Q: What does PBEsol ΔSCF on r²SCAN+rVV10 geometries give for a surface Hf atom (bonded to 7 O, and to F of the adsorbate; 2.4 Å below the adsorbate-free surface's top heavy atom) beside reacted F2 (split into 2 × F (on Hf)) on hydroxyl-covered m-HfO2(-111) with terminal OH at 2.3/nm², bridging OH at 2.3/nm² and H2O at 2.3/nm² (coverage 0.76 per nm²) (remark: its lab check passed, but had no case like this; other products may be lower; less sure for a transition metal in a compound)?
A: The hafnium 4f7/2 core-electron binding energy shift (ΔCEBE) from the same level in the substrate is 0.27 eV.